Simulation summary

L11 PdPt(01-15) surface; DFT-r2SCAN; surface energy: 1.88 J/m²
Sc2Tc3Si4 (P21/c), (100) surface; DFT-r2SCAN; surface energy: 1.90 J/m²
hexagonal Sc3In(10-10) surface (P63/mmc, no. 194); DFT-r2SCAN; surface energy: 1.27 J/m²
AgGa15Ge4Sb8Te4 (Cm), (51-1) surface; r2SCAN+rVV10; surface energy: 0.69 J/m²
Zn3BeO4 (I-42m), (110) surface; DFT-r2SCAN; surface energy: 1.21 J/m²
ε-NbN(10-11) surface; DFT-r2SCAN; surface energy: 1.59 J/m²
Ga3W(NO2)4(NO3)16(11-1) surface (P1, no. 1); r2SCAN+rVV10 (remark: perhaps lowered by a distortion); surface energy: 0.18 J/m²
La8Sc7InO24(02-3) surface (P-1, no. 2); DFT-r2SCAN; surface energy: 1.23 J/m²
TaMn2 (P63/mmc), (10-12) surface; DFT-r2SCAN; surface energy: 2.78 J/m²
CdSiAsP (I212121), (110) surface; r2SCAN+rVV10; surface energy: 0.85 J/m²
Ag2HfTe3(40-1) surface (C2/m, no. 12); r2SCAN+rVV10; surface energy: 0.36 J/m²
InGe2Sb(116) surface (I-42d, no. 122); DFT-PBEsol; surface energy: 0.56 J/m²